First-principles data

Calculations on Eu$_2$Zn$_7$Al (P$\bar{4}$m2, no. 115) (uniaxial strain ε = +2% along [110]) with DFT (PBEsol) yield a spin polarisation near the Fermi level of 57.33 %, a largest spin moment on one atom of 6.736 μB and a uniaxial stress, positive in tension of 1.212 GPa. With DFT (LDA), we obtain for Ca$_7$Bi$_3$O$_2$ (I4/mmm, no. 139) ((001) in-plane biaxial strain of +1.6%) a density of states within about 0.4 eV of the Fermi level of 0.501 states/eV per atom. With DFT (PBEsol), we obtain for Os$_9$O$_{10}$ (P$\bar{1}$, no. 2) a formation energy of -0.23 eV/atom. Calculations on PtNi$_3$Cu$_2$ (P$\bar{3}$m1, no. 164) with PET-OMat-S (machine-learned potential) yield a bulk modulus of 184 GPa. With Tersoff (force field), we obtain for beta-BeO (-3% [100] uniaxial strain, lateral dimensions fixed) an energy relative to the unstrained cell of 10.27 meV/atom and a uniaxial stress, positive in tension of -13.97 GPa. With PET-OMat-S (machine-learned potential), we obtain for Hf$_3$Zr$_3$VBi$_2$ (P$\bar{6}$2m, no. 189) a bulk modulus of 95 GPa. With PET-MAD-S 1.6+D3(BJ) (machine-learned potential), we obtain for C7F5N (Pc) a formation energy of -0.54 eV/atom. With DFT (PBEsol), we obtain for BaPdGa6 (P4/mmm) (+1% biaxial strain in the (001) plane) a calculated band gap of 0.00 eV. Calculations on Ba$_2$AgCd$_4$Al$_3$ (P$\bar{4}$m2, no. 115) with optPBE-vdW yield a density of states within about 0.2 eV of the Fermi level of 0.553 states/eV per atom. With hybrid DFT (HSE06), we obtain for CsScTe$_2$ (P6$_3$/mmc, no. 194) a calculated band gap of 1.64 eV. With DFT (PBEsol), we obtain for Cr$_4$NbGa$_3$ (I4/mmm, no. 139) a net magnetic moment of 1.04 μB/atom. Calculations on Mg$_2$PbZnSe$_4$ (Pm, no. 6) with DFT (LDA) yield a mean electron effective mass of 0.45 m_e. Calculations on HgSnS (Cmcm) with MS-B86bl (remark: doubtful: it includes the strain energy of another functional's geometry) yield a formation energy of -0.18 eV/atom. With DFT (r2SCAN), we obtain for Sn4Se3Te (Cmmm) (-2.4% biaxial strain in the (010) plane) a volume of 27.2 Å³/atom. Calculations on FeAlSi2 (Cmcm) with DFT (r2SCAN) yield a longest distance from Al to its first shell of neighbours of 2.859 Å. Calculations on Cd$_4$SnTe$_5$ (I4/mmm, no. 139) with AM05 yield a density of states within about 0.2 eV of the Fermi level of 0.311 states/eV per atom. With PET-OMat-S (machine-learned potential), we obtain for MnFe$_3$Ge$_4$ (R3, no. 146) an elastic constant C44 of 72.51 GPa, a Poisson's ratio (Hill average) of 0.243, a longitudinal speed of sound in a polycrystal of 5.246 km/s, a transverse speed of sound in a polycrystal of 3.055 km/s and an elastic Debye temperature of 429.5 K. Calculations on PbSi$_5$Se$_8$ (C2/m, no. 12) with r2SCAN+rVV10 yield a mean distance from the Si site to its 6 nearest neighbours of 2.632 Å. With PET-OMat-S (machine-learned potential), we obtain for Ti$_6$NiPt (Pm$\bar{3}$, no. 200) a lowest optical phonon at the zone centre (negative if imaginary) of 136.5 cm⁻¹. Calculations on Nb$_8$Ga (I4/mmm, no. 139) with PET-OMAD-S (machine-learned potential) yield a formation energy of -0.05 eV/atom. With DFT (PBEsol), we obtain for Cu2SnTe3 (Cc) (-1% uniaxial strain along [001]) a volume of 27.9 Å³/atom. Calculations on CaLa$_2$HfO$_6$ (P$\bar{6}$m2, no. 187) with mBEEF yield a calculated smallest direct gap of 0.925 eV. With TM, we obtain for LiNbPt2 (P4/mmm) a density of states within about 0.2 eV of the Fermi level of 0.589 states/eV per atom and a mean Fermi velocity of 5.773 10⁵ m/s. With DFT (r2SCAN), we obtain for Sr2Ru2CP2 (C2/m) a density of states within about 0.2 eV of the Fermi level of 0.479 states/eV per atom.